Compound, Symmetry, Case, Theory, Remark, Result
cubic Co3NiMn4, No. 229, -, MS0, -, density of states within about 0.2 eV of the Fermi energy 0.586 states/eV per atom; near-EF spin polarization 76.54 %; maximum site-projected spin moment 3.234 μ_B
Si4C3Ge, Pmm2, -1% biaxial strain in the (001) plane, GGA-PBEsol, -, density of states within about 0.2 eV of the Fermi energy 0.107 states/eV per atom; ⟨σ∥⟩ (tension positive) -3.172 GPa
ZnLa3O, Pm-3m, on the lattice of MgLa3O, r²SCAN, doubtful, density of states within about 0.2 eV of the Fermi energy 0.655 states/eV per atom
orthorhombic ordered Hf1.5Zr0.5CN, No. 25, -, GGA-PBEsol, -, density of states within about 0.2 eV of the Fermi energy 0.189 states/eV per atom
trigonal BaLaCu2Bi2, No. 164, -, HSE, -, density of states within about 0.2 eV of the Fermi energy 0.460 states/eV per atom; Hill-averaged shear modulus GH 30.28 GPa; modulus of elasticity (Hill average) 75.78 GPa; second-order elastic constant C11 103.4 GPa; second-order elastic constant C12 31.70 GPa; second-order elastic constant C13 32.37 GPa
hexagonal HfNbP, No. 189, -, HSE12, -, density of states within about 0.2 eV of the Fermi energy 0.707 states/eV per atom
cubic Ti7GaN2, No. 225, -, r2SCAN+SOC, -, density of states within about 0.2 eV of the Fermi energy 0.999 states/eV per atom
tetragonal BaRhIrAl2, No. 119, keeping the BaRhIrSn2 lattice, r²SCAN, -, density of states within about 0.2 eV of the Fermi energy 0.302 states/eV per atom; direction-averaged Drude plasma frequency 2.182 eV; Drude ħω_p (ab-plane component) 2.387 eV; orientation-averaged ρλ product 52.41 10⁻¹⁶ Ω m²; resistivity–mean free path product in the basal plane 48.53 10⁻¹⁶ Ω m²
orthorhombic NbMoGe2Si2, No. 38, -, HSE, -, density of states within about 0.2 eV of the Fermi energy 0.242 states/eV per atom
orthorhombic V5Pt, No. 65, keeping the V5Ni lattice, HSE, -, density of states within about 0.2 eV of the Fermi energy 0.541 states/eV per atom
rhombohedral TiRuCN, No. 166, -, AM05, -, density of states within about 0.2 eV of the Fermi energy 0.756 states/eV per atom
rhombohedral YZn2Al, No. 166, keeping the YPd2Al lattice, optB88-vdW, -, density of states within about 0.2 eV of the Fermi energy 0.404 states/eV per atom; mean Fermi velocity ⟨vF⟩ 6.273 10⁵ m/s
SrLaAg2Si2, P-3m1, on the lattice of SrLaAg2Ge2, DFT-LDA, -, density of states within about 0.2 eV of the Fermi energy 0.693 states/eV per atom
MnNi3S4, P-43m, -0.75% biaxial strain in the (110) plane, GGA-PBEsol, -, density of states within about 0.2 eV of the Fermi energy 0.530 states/eV per atom; total energy per atom referenced to zero strain 0.714 meV atom⁻¹; ⟨σ∥⟩ (tension positive) -0.923 GPa
Ta4WV, P4/mmm, -, DFT-LDA, -, density of states within about 0.2 eV of the Fermi energy 1.141 states/eV per atom
rhombohedral BaCrF6, No. 166, 12 GPa, SOGGA11, -, density of states within about 0.2 eV of the Fermi energy 0.958 states/eV per atom; near-EF spin polarization 100 %; maximum site-projected spin moment 1.909 μ_B
monoclinic VF2Cl2, No. 13, 4.5 GPa, rVV10, doubtful: two programs disagree under rVV10, density of states within about 0.2 eV of the Fermi energy 0.657 states/eV per atom
D022 tantalum trialuminide, -, +2% biaxial (001) strain at constant perpendicular cell length, SCAN, -, density of states within about 0.2 eV of the Fermi energy 0.160 states/eV per atom; mean Fermi velocity ⟨vF⟩ 3.241 10⁵ m/s; total energy per atom referenced to zero strain 13.55 meV atom⁻¹; ⟨σ∥⟩ (tension positive) 6.613 GPa
tetragonal V2Te, No. 129, -, HSE03+SOC, -, density of states within about 0.2 eV of the Fermi energy 0.689 states/eV per atom
orthorhombic SnPbGe4, No. 44, +4.5% [010]/[100] shear strain, r2SCAN+SOC, -, density of states within about 0.2 eV of the Fermi energy 0.127 states/eV per atom
monoclinic W5Ru3, No. 6, keeping the W5Mo3 lattice, TPSS, -, density of states within about 0.2 eV of the Fermi energy 0.903 states/eV per atom
tetragonal ZrAgIn2, No. 123, -, r²SCAN, -, density of states within about 0.2 eV of the Fermi energy 0.353 states/eV per atom; mean Fermi velocity ⟨vF⟩ 6.225 10⁵ m/s
tetragonal LaYSn2, No. 123, keeping the LaYAl2 lattice, WC, -, density of states within about 0.2 eV of the Fermi energy 1.293 states/eV per atom; mean Fermi velocity ⟨vF⟩ 3.128 10⁵ m/s
BaAgSnSb, Cmcm, on the lattice of BaCuSnSb, HSE, -, density of states within about 0.2 eV of the Fermi energy 0.296 states/eV per atom
rhombohedral Ti2CoAl3, No. 166, 4 GPa, GGA-PBEsol, -, density of states within about 0.2 eV of the Fermi energy 1.015 states/eV per atom
monoclinic LiO8, No. 5, "biaxial ε∥ = -1.6%, (001) plane", GGA-PBEsol, -, density of states within about 0.2 eV of the Fermi energy 0.257 states/eV per atom; total energy per atom referenced to zero strain 1.476 meV atom⁻¹; ⟨σ∥⟩ (tension positive) -1.533 GPa
Hf2GaSb3, P-4m2, -, vdW-DF3-opt2, -, density of states within about 0.2 eV of the Fermi energy 0.391 states/eV per atom
Zr3RuCd2, P4/mmm, on the lattice of Ti3RuCd2, GGA-PBEsol, -, density of states within about 0.2 eV of the Fermi energy 0.823 states/eV per atom
tetragonal Ru2AuGa4, No. 139, -, r²SCAN, -, density of states within about 0.2 eV of the Fermi energy 0.480 states/eV per atom
MnFeB2, Amm2, +4.5% biaxial strain in the (001) plane, r²SCAN, -, density of states within about 0.2 eV of the Fermi energy 0.319 states/eV per atom; mean Fermi velocity ⟨vF⟩ 4.229 10⁵ m/s; near-EF spin polarization -11.66 %; maximum site-projected spin moment 2.702 μ_B; total energy per atom referenced to zero strain 52.04 meV atom⁻¹; ⟨σ∥⟩ (tension positive) 20.79 GPa
Ta3MoW4, P4/mmm, -, vdW-DF3-opt1, -, density of states within about 0.2 eV of the Fermi energy 0.479 states/eV per atom
orthorhombic Ca2Au3Ga, No. 25, -, r2SCAN+rVV10, doubtful, density of states within about 0.2 eV of the Fermi energy 0.457 states/eV per atom